First-principles data

Within r²SCAN, K2PtU3O12 (R-3m) is found to have an electron density of states mass of 12 m_e, an effective density of conduction states at 300 K of 1e+21 per cm³, a distance to the next conduction band of 0.01 eV, a hole mass of 1.6 m_e, a hole density of states mass of 1.6 m_e and an effective density of valence states at 300 K of 4.9e+19 per cm³. Within r²SCAN, FeGeOS (P212121, no. 19) is found to have an electron density of states mass of 9.9 m_e, an effective density of conduction states at 300 K of 7.8e+20 per cm³, a distance to the next conduction band of its spin of 0.00 eV, a hole mass of 1.8 m_e, a hole density of states mass of 2.0 m_e and an effective density of valence states at 300 K of 7.2e+19 per cm³.